Task: estimate the r2SCAN shifted to the HSE06 gap result for Na3AgF7 (space group Cm).
Answer: computed blueshift of the absorption onset from the bandgap 0.04 eV, photon energy hν at the 10 per micron onset of direct absorption 1.25 eV, direct optical absorption coefficient α at λ = 589 nm 9.0 per μm and ideal solar cell efficiency η (thickness L = 0.5 μm, direct absorption) 27.4 %

Task: estimate the r2SCAN result for Sr6MgZn (space group I4/mmm).
Answer: B_0 16 GPa

Q: What does r2SCAN+rVV10 give for C₁₄H₃₂Cl₈Fe₂N₄O₆ (space group P-1)?
A: The hull distance is 143 meV/atom, the cohesive energy (E_coh) is 4.16 eV atom⁻¹ and the theoretical density is 1.84 g cm⁻³.

Task: estimate the r2SCAN+rVV10 result for K2NiF4-type Ba₂ZrS₄.
Answer: 11 component of the elastic stiffness tensor in Voigt notation 131 GPa, 12 component of the elastic stiffness tensor in Voigt notation 25.2 GPa, 13 component of the elastic stiffness tensor in Voigt notation 32.5 GPa, 33 component of the elastic stiffness tensor in Voigt notation 120 GPa, 44 component of the elastic stiffness tensor in Voigt notation 23.1 GPa and 66 component of the elastic stiffness tensor in Voigt notation 26.5 GPa

Q: What does r2SCAN+rVV10 give for MgBr2·4H2O (space group P21/c)?
A: The energy separation between the two highest valence bands is 0.04 eV.

Q: What does r2SCAN give for Ba₂NpZrO₆ (space group C2/m)?
A: The effective hole mass parallel to a is 8.4 m_0 and the b-axis hole effective mass is 8.6 m_0.

Q: What does r2SCAN+rVV10 give for CuC₆N₂H₄SCl (space group Ima2)?
A: The rate of change of the band gap with pressure is -31.0 meV/GPa, the computed change in band gap per unit volumetric strain is 0.59 eV, the computed direct band gap deformation potential ∂E_g,dir/∂ln V is 0.63 eV and the bulk modulus (K) is 19.1 GPa.

Task: estimate the r2SCAN result for K₅VO₄F₂ (space group Amm2).
Answer: energy separation between the two highest valence bands 0.00 eV

Q: What does r2SCAN give for Sc₃MgZr₂ (space group P4/mmm)?
A: The NN Sc–Zr separation is 3.16 angstrom, the NN Sc–Mg separation is 3.24 angstrom and the Sc–Sc nearest-neighbor distance is 3.25 angstrom.

Q: What does r2SCAN with spin–orbit coupling give for Cs₂HfBrCl₅ (space group I4mm)?
A: The valence-band spin-splitting energy is 0.00 meV and the spin splitting of the conduction band is 0.00 meV.

Task: estimate the r2SCAN result for Mg₆Ga₅Al (space group Immm).
Answer: optical absorption per unit volume of a small spherical particle in water between 400 and 700 nm 7.7 μm²/μm³ and optical absorption per unit volume of a small spherical particle in water between 700 and 1350 nm 2.4 μm²/μm³

Q: What does r2SCAN give for Rh₂ZnSn₄ (space group R-3m)?
A: The unscreened plasma energy of the conduction electrons is 5.35 eV, the minimum unscreened ħω_p over polarizations is 3.52 eV, the ħω of the lowest plasmon is 14.68 eV, the plasmonic figure of merit −ε′/ε″ at 633 nm is 0.18, the total solar absorptance of an opaque surface is 38 % and the visible light transmittance of a 10 nm film is 31 %.

Q: What does r2SCAN give for NdIrSi (space group P2₁3)?
A: The DOS at the Fermi level (SOC included) is 0.26 per eV per atom.

Q: What does r2SCAN give for Sr₃LaIn₂ (space group Pmc2₁)?
A: The ħω_p is 1.54 eV, the Fermi-surface rms average of v_F is 1.69 ×10⁵ m/s, the λ × ρ_0 is 38.9 ×10⁻¹⁶ Ω m², the smallest intraband plasma frequency is 1.46 eV, the max. plasma freq. is 1.59 eV and the resistivity × MFP along the best axis is 33.9 ×10⁻¹⁶ Ω m².

Q: What does r2SCAN give for Co₅Ni₃ (space group I-4m2)?
A: The V/N is 10.7 Å3/atom.

Q: What does r2SCAN+U give for Cu₂Fe₃V(PO₄)₆ (space group P1)?
A: The 44 component of the elastic stiffness tensor in Voigt notation is 58.6 GPa, the 55 component of the elastic stiffness tensor in Voigt notation is 50.4 GPa, the 66 component of the elastic stiffness tensor in Voigt notation is 53.8 GPa, the 14 component of the elastic stiffness tensor in Voigt notation is 3.7 GPa, the 15 component of the elastic stiffness tensor in Voigt notation is 4.6 GPa and the 16 component of the elastic stiffness tensor in Voigt notation is -0.2 GPa.

Task: estimate the r2SCAN shifted to the HSE06 gap with spin–orbit coupling result for Tl3Ac2BiS6 (space group C2/m).
Answer: n(0) 2.86, clamped-ion dielectric permittivity ε(∞) 8.19, real part of the complex refractive index at 589 nm 3.62, long-wavelength birefringence 0.018, birefringence at 589 nm 0.232 and photon energy hν at the 1 per micron onset of direct absorption 2.07 eV

Q: What does r2SCAN with spin–orbit coupling give for Na₃PaGe₂Te₆ (space group C2/m)?
A: The r2SCAN gap with SOC is 0.87 eV.

Q: What does r2SCAN give for VFe14Ge (space group Cmmm)?
A: The EFG tensor eigenvalue V_zz for V is 3.97 ×10²¹ V/m², the V-site field-gradient asymmetry parameter is 0.47, the abs(C_Q) for V is 5.00 MHz, the frequency of the uppermost V NQR line is 1.05 MHz, the EFG tensor eigenvalue V_zz for Ge is 1.70 ×10²¹ V/m² and the Ge-site field-gradient asymmetry parameter is 0.35.

Task: estimate the r2SCAN result for Sr₂PtGa₃Al₄ (space group P-4m2).
Answer: NN Ga–Al separation 2.54 angstrom, NN Pt–Al separation 2.54 angstrom and NN Sr–Ga separation 3.32 angstrom

Task: estimate the HSE06 result for BaEr₂CoO₅ (space group Pnma) (remark: 4f moments left out).
Answer: max abs(m) in Co atomic spheres 2.51 μB

Task: estimate the r2SCAN result for Y2Ni2Zn3 (space group C2/m).
Answer: ħω_p 3.94 eV, Fermi-surface rms average of v_F 4.54 ×10⁵ m/s, λ × ρ_0 15.5 ×10⁻¹⁶ Ω m², smallest intraband plasma frequency 3.04 eV, max. plasma freq. 4.74 eV and resistivity × MFP along the best axis 11.4 ×10⁻¹⁶ Ω m²

Task: estimate the r2SCAN+U result for Na₂FeAlSi₄O₁₂ (space group C2).
Answer: antiferromagnetic transition temperature 7.6 K, mean-field critical temperature 14 K, θ_CW -14 K, width of the magnon spectrum 1.5 meV, maximum spin wave speed c_max 1.1 km s⁻¹ and lowest magnon velocity 0.12 km s⁻¹

Q: What does HSE06 give for K₂CdGe₂O₆ (space group C222₁)?
A: The computed band gap is 4.22 eV.